* Li2NbBiO6 (R-3): MS2 theoretical energy gap 1.7 eV
* Au3Ag2In2Sn2 (Imm2), -0.75% biaxial strain in the (100) plane: PW91 theoretical energy gap 0.0 eV
* WSSe, two-dimensional crystal: SCAN theoretical energy gap 1.8 eV
* SnSi7 (R3), on the lattice of GeSi7: GFN1-xTB (tight binding) theoretical energy gap 0.0 eV
* CuV2Se4 (#227): DFT-PBE theoretical energy gap 0.0 eV
* paraelectric lithium metaniobate, (0001) biaxial strain, ε = -0.5%: HSE06@PBE theoretical energy gap 4.5 eV; vs measured: unstrained LiNbO3 (R3c): optical gap 3.9 eV (single crystal)
* HfCo3 (#166): DFT (LDA) theoretical energy gap 0.0 eV
* BaSrHf2O6 (#123): PBE0@PBE theoretical energy gap 6.2 eV